Computed values

PBE gives W2C (P-31m) (+1.5% biaxial strain in the (0001) plane) a mean density of states in a window of roughly ±0.2 eV centred on E_F of 0.600 states/eV per atom, an energy difference ΔE with respect to the unstrained lattice of 8.374 meV/atom and a mean biaxial stress (tension positive) of 6.983 GPa. PBE predicts that TaAs (P63mc) has a mean density of states in a window of roughly ±0.2 eV centred on E_F of 1.173 states/eV per atom, a mean carrier speed at the Fermi energy of 4.010 10⁵ m/s and a total-energy difference E − E_I41md of 736.0 meV/atom. PBE+D3(BJ) predicts that NbWS4 (P-6m2) (under biaxial strain of +1% in the (0001) plane) has a mean density of states in a window of roughly ±0.2 eV centred on E_F of 0.434 states/eV per atom, an energy difference ΔE with respect to the unstrained lattice of 2.736 meV/atom and a mean biaxial stress (tension positive) of 2.643 GPa. PBE+D3(BJ) gives CdTe (P63/mmc) (remark: doubtful) a mean density of states in a window of roughly ±0.2 eV centred on E_F of 0.212 states/eV per atom. PBEsol gives PdFe2 (Fmmm) (same cell size and shape as MnFe2) a mean density of states in a window of roughly ±0.2 eV centred on E_F of 0.985 states/eV per atom, a mean carrier speed at the Fermi energy of 3.788 10⁵ m/s, a near-E_F spin polarization of 4.97 % and a largest atomic spin magnetic moment of 2.360 μB. Experimentally, NiMnSb (half-Heusler, F-43m) at ambient pressure has an ordered moment of 3.85 μB (for Mn, spin moment only, XMCD sum rules). r²SCAN predicts that half-Heusler NiMnSb (F-43m) (at 5 GPa) has a mean density of states in a window of roughly ±0.2 eV centred on E_F of 0.226 states/eV per atom, a mean carrier speed at the Fermi energy of 8.914 10⁵ m/s, a near-E_F spin polarization of 82.76 % and a largest atomic spin magnetic moment of 3.829 μB. rev-vdW-DF2 gives WZrS3Se (P3m1) (at a pressure of 2 GPa) a mean density of states in a window of roughly ±0.2 eV centred on E_F of 0.284 states/eV per atom. PBE predicts that FeNi4 (C2/m) has a mean density of states in a window of roughly ±0.2 eV centred on E_F of 1.262 states/eV per atom, a near-E_F spin polarization of -73.67 % and a largest atomic spin magnetic moment of 2.704 μB. PBE predicts that TiVCN (R3m) has a mean density of states in a window of roughly ±0.2 eV centred on E_F of 0.432 states/eV per atom and a mean carrier speed at the Fermi energy of 4.223 10⁵ m/s. PBEsol gives a sheet of RuCoCl6 a mean density of states in a window of roughly ±0.2 eV centred on E_F of 0.808 states/eV per atom, a near-E_F spin polarization of -92.59 % and a largest atomic spin magnetic moment of 0.591 μB. PBEsol gives SrLaFeTiO6 (F-43m) ([111] axis strained uniaxially by -1.5%) a mean density of states in a window of roughly ±0.2 eV centred on E_F of 0.387 states/eV per atom, a near-E_F spin polarization of -99.99 %, a largest atomic spin magnetic moment of 0.930 μB, an energy difference ΔE with respect to the unstrained lattice of 2.225 meV/atom and an axial stress under uniaxial loading (tensile positive) of -4.122 GPa. r²SCAN predicts that TaWC2 (P4/mmm) (+1.5% biaxial strain in the (001) plane) has a mean density of states in a window of roughly ±0.2 eV centred on E_F of 0.399 states/eV per atom, a mean carrier speed at the Fermi energy of 8.408 10⁵ m/s and a mean biaxial stress (tension positive) of 12.27 GPa.